First-principles data

CH₂CO* dissociation into CH₂* and CO* on Co(0001) by r2SCAN+rVV10//rev-vdW-DF2 (remark: the same calculation in rev-vdW-DF2 missed its lab check; the top lies below the separated reactants or products) -> intrinsic activation energy of the surface step, from the adsorbed reactant -0.05 eV, ETS relative to the gas-phase reactant -1.51 eV